Ca$_{5}$Ge$_{3}$ in I4/mcm
functional: PBE
total magnetic moment per atom: 0.0 μB/atom

SbPO$_{2}$F$_{6}$ in P$\bar{1}$
functional: r2SCAN+D4
volume per atom: 14 A^3/atom

LaCoC in P63/mmc
functional: r²SCAN
total magnetic moment per atom: 0.0 μB/atom

Cs4TlMnS4 in I222
functional: PBE
maximum local moment m$_{max}$: 3.71 μB
magnetic polarization J: 0.12 T
energy change from FM to the most stable non-FM ordering: 0.0 meV per magnetic atom

Fe$_{5}$Rb$_{4}$O$_{10}$ in I$\bar{4}$
functional: r2SCAN+U
crystallographic density D$_{x}$: 3.98 g/cm³
electronic DOS g(E$_{F}$): 0.553 per eV per atom

CrTl$_{3}$Cl$_{5}$ in I4/mcm
functional: PBE
formation enthalpy: -1.0 eV per atom

BaSi5PN9 in Cm
functional: r²SCAN
ε$_{elec}$ from r2SCAN: 4.20

BaC$_{2}$O$_{5}$ in C2/c
functional: r²SCAN
formation enthalpy: -2.0 eV per atom

Ac2InSe4Cl in C2/m
functional: r2SCAN+rVV10
formation enthalpy: -1.9 eV per atom

Cd$_{2}$Li in Cmcm
functional: r²SCAN
volume per atom: 19 A^3/atom

ZrW4C5 in P63/mmc
functional: PBE
crystallographic density D$_{x}$: 13.32 g/cm³
signed distance to the hull of all other phases (positive above): 192 meV atom⁻¹
cohesive energy E$_{c}$: 8.01 eV per atom
electronic DOS g(E$_{F}$): 0.36 per eV per atom

VBaO$_{3}$ in Cmc2$_{1}$
functional: r2SCAN+U
formation enthalpy: -2.9 eV per atom

Ti$_{4}$CBi$_{2}$ in Pmma
functional: r2SCAN+rVV10
formation enthalpy: -0.3 eV per atom

SnBa$_{3}$N in P4/mmm
functional: r²SCAN
total magnetic moment per atom: 0.2 μB/atom

AlCdLu in Imma
functional: r²SCAN
volume per atom: 21 A^3/atom

TcMnI$_{6}$ in R3, double counting: following, kelvin: 600
functional: PBEsol+DMFT at 600 K, paramagnetic
PM-phase electronic gap within DMFT: 1.6 eV
maximum persistent local magnetic moment along one axis in the paramagnetic state (DMFT): 4.8 μB
largest DMFT instantaneous on-site magnetic moment (z component): 4.82 μB